Formula; Case; Functional; Remark; Reaction energy with each species adsorbed separately [eV]
reaction AlH(CH3)2* → AlH(CH3)* + CH3* on Al-terminated RuAl(100) precovered with 2.5 (EtCp) per nm²; 1.61 nm² cell; RPBE//rev-vdW-DF2; "this method puts whole depositions too far uphill; the layer rearranges into a higher form than its reference, and a lower one may exist; the search may have missed a lower arrangement of the layer"; 0.63